First-principles data

With DFT-PBEsol, we obtain for tetragonal CoPt2Sc3 in #123 a volume of 16.5 Å³/atom.
Calculations on trigonal Ir3Si2 in #164 with MACE-MPA-0 (machine-learned potential) yield an energy of formation of -0.59 eV/atom.
Calculations on PdS2 in Pnnm (+2.4% biaxial strain in the (100) plane) with DFT-PBEsol yield a density of states within about 0.2 eV of the Fermi level of 0.573 states/eV per atom, an energy relative to the unstrained cell of 8.024 meV/atom and a mean in-plane stress, positive in tension of 3.029 GPa.
Calculations on rhombohedral Mo2Nb3Ru2 in #166 with PET-OMAD-S (machine-learned potential) yield an elastic constant C44 of 74.73 GPa, a Poisson's ratio (Hill average) of 0.351, a longitudinal speed of sound in a polycrystal of 5.656 km/s, a transverse speed of sound in a polycrystal of 2.711 km/s and an elastic Debye temperature of 363.2 K.